Simulation summary

LiTlPb2 in P4/mmm by r2SCAN => E_f -0.12 eV per atom